First-principles data

Y$_{11}$W$_{12}$SiO$_{48}$ in P1 by r2SCAN+U (remark: the magnetic order is undecided) => net magnetic moment μ 0.18 Bohr magnetons per atom
LiTlZnO$_{3}$ in C222$_{1}$ by DD-RSH-CAM with spin-orbit coupling => calculated electronic band gap 2.60 eV
2H-TaS$_{2}$ by r2SCAN+rVV10 => exfoliation energy normalised by in-plane area 22.5 meV Å⁻²
Cr$_{4}$O$_{5}$F$_{2}$ in P1 by r2SCAN+U+rVV10 => density 4.82 g/cm^3, decomposition energy (negative if stable) 36 meV atom⁻¹
Ag3NbSe4 in P-43m by r2SCAN+rVV10 => K$_{0}$ 24 GPa
KAl$_{2}$PSe$_{2}$ in P$\bar{4}$m2, arsenic incorporated on the selenium sublattice (AsSe) by DFT-r2SCAN => room-temperature linewidth of the acceptor emission band 0.37 eV, defect Huang-Rhys factor S 13.4
BP in P42/mnm by HSE06 with spin-orbit coupling => difference between the direct and fundamental band gaps (HSE06+SOC) 0.98 eV, spin–orbit lowering of the HSE06 gap E$_{g}$ 0.02 eV
RaPdSi in P2$_{1}$3 by DFT-PBEsol => net magnetic moment μ 0.00 Bohr magnetons per atom
AgIn$_{8}$Al$_{7}$O$_{24}$ in P$\bar{6}$m2 by HSEsol => calculated SOC-corrected band gap 2.11 eV, density 6.13 g/cm^3, decomposition energy (negative if stable) 72 meV atom⁻¹
Pd$_{6}$In$_{2}$B in Fm$\bar{3}$m, (331) facet by DFT-r2SCAN => surface energy σ 1.47 J m-2
NaMg$_{6}$Hf$_{6}$VB$_{28}$ in P6/m by DFT-r2SCAN => V/N 9.8 Å³ per atom
Ba$_{4}$Sc$_{2}$Zr$_{2}$O$_{11}$ in P4/mmm by DFT-r2SCAN => V/N 15.3 Å³ per atom
Y6MoO12 in R-3 by DFT-HSE06 => calculated electronic band gap 3.84 eV
Li$_{7}$Ag$_{2}$As$_{3}$ in P6$_{3}$/m by r2SCAN+rVV10 => density 4.11 g/cm^3, decomposition energy (negative if stable) 13 meV atom⁻¹, E$_{coh}$ per atom 2.86 eV per atom
CsScSeS in R3m, (11$\bar{2}$0) facet by r2SCAN+rVV10 => surface energy σ 0.54 J m-2
NaAlSiSe$_{4}$ in I$\bar{4}$ by r2SCAN, averaged at 300 K, over all directions => average hole effective mass 1.73 m_0
PbAl$_{2}$O$_{4}$ in Ama2, nitrogen incorporated on the oxygen sublattice (NO) by r2SCAN, against HSE06's band edges => donor CTL below the CB minimum 4.36 eV, acceptor transition level relative to the valence band maximum 2.25 eV, depth of the deepest N level 2.25 eV
KPt3Ga4 in P4/mmm, face: (0 0 1) by r2SCAN+rVV10 => Wulff-averaged surface energy 0.94 J m-2, percentage area of the main crystallographic form in the equilibrium habit 28 %, flatness of the crystal's equilibrium form 1.27, particle elongation (Gibbs–Wulff construction) 1, equilibrium morphology sphericity 0.95, formation energy ΔE$_{f}$ for a 5 nm crystallite -0.382 eV per atom
NbAl in P4/mmm by DFT-r2SCAN => V/N 16.7 Å³ per atom
Sc$_{2}$ZnTe in Cmcm by DFT-r2SCAN => V/N 22.5 Å³ per atom
Ni$_{7}$PdAl$_{2}$ in P4/m, neutral vacant aluminum site (VAl), Al-rich by DFT-r2SCAN => formation energy 3.34 eV
ZrFeSb in F$\bar{4}$3m, (210) facet by DFT-r2SCAN => vacuum work function 3.72 eV
Ag$_{4}$Ru$_{4}$O$_{13}$ in R$\bar{3}$m, (01$\bar{1}$2) facet by DFT-r2SCAN => surface energy σ 0.90 J m-2
BeZnGe2As4 in P-42c by DFT-r2SCAN => net magnetic moment μ 0.00 Bohr magnetons per atom
Ra9Hg2Se9 in Cmcm by r2SCAN+rVV10 => formation enthalpy -2.01 eV per atom
TlAg15Mg8Ge8Se32 in P-4 by DFT-HSE06 => calculated SOC-corrected band gap 0.95 eV, density 5.02 g/cm^3, decomposition energy (negative if stable) 13 meV atom⁻¹
La$_{3}$GeN in Cmcm by r2SCAN+rVV10 => calculated electronic band gap 0.00 eV
Tm$_{3}$Al$_{5}$O$_{12}$ in Pm, hydrogen at an interstitial site (H$_{\mathrm{i}}$) by DFT-r2SCAN (remark: 4f moments left out) => binding energy of an extra hydrogen atom to the host lattice -2.13 eV, ΔV$_{rel}$(H_i) 5.1 Å3, H-induced change in net cell magnetic moment (one atom added) 1 Bohr magnetons
KMoO$_{2}$ in R$\bar{3}$m by r2SCAN+U => largest local moment 1.78 Bohr magnetons, magnetization 0.00 T, energy by which FM order is favored over the best competing order -61 meV per magnetic atom
Al2GaInTe6 in P2_1, No. 4 by DFT-HSE06 => net magnetic moment μ 0.00 Bohr magnetons per atom
Cu3NdBa2O6 in P4/mmm by DFT-r2SCAN => density 6.49 g/cm^3, decomposition energy (negative if stable) -19 meV atom⁻¹, density of states at the Fermi level 0.12 per eV per atom
Mn$_{2}$Si in I4/mmm by DFT-r2SCAN => largest local moment 2.70 Bohr magnetons, magnetization 0.00 T, modulus of the electron spin polarization P(E$_{F}$) 0.00 %, energy by which FM order is favored over the best competing order -122 meV per magnetic atom